* CO2 adsorbed on Ir(211) precovered with 9.1 O per nm², 1.09 nm² cell: rev-vdW-DF2 (remark: the layer has a lower arrangement that the search missed; the search may have missed a lower arrangement of the layer) Bader net charge Q_ads -0.01 e, adsorption-induced work function shift Δφ -0.05 eV, ω_max of the adsorbate (harmonic) 2342 cm⁻¹
* HF adsorbed on a silicon-terminated TaSi2(10-12) slab precovered with 15.7 fluorine atoms per nm², periodic surface cell of 1.53 square nanometres: rev-vdW-DF2 (remark: the surface itself rearranges; the layer rearranges into a lower form than its reference; the layer has a lower arrangement that the search missed; the search may have missed a lower arrangement of the layer; may include a further rebuilding of the surface) Bader net charge Q_ads -0.01 e, adsorption-induced work function shift Δφ 0.09 eV, ω_max of the adsorbate (harmonic) 3730 cm⁻¹
* O atom on Ru(0001) precovered with 3.1 N,N′-dimethylacetamidinate (Me-amd) groups per nm², 1.59 nm² cell, Me-amd: N,N'-dimethylacetamidinate: rev-vdW-DF2 Bader net charge Q_ads -0.90 e, adsorption-induced work function shift Δφ 0.03 eV, ω_max of the adsorbate (harmonic) 451 cm⁻¹
* Mo(CH3C(O)CHC(CH2)O)(acac) adsorbed on Mo(111), acac: acetylacetonate: rev-vdW-DF2 Bader net charge Q_ads -2.30 e, adsorption-induced work function shift Δφ for a surface area of 1.55 nm² per adsorbate -0.32 eV, ω_max of the adsorbate (harmonic) 3024 cm⁻¹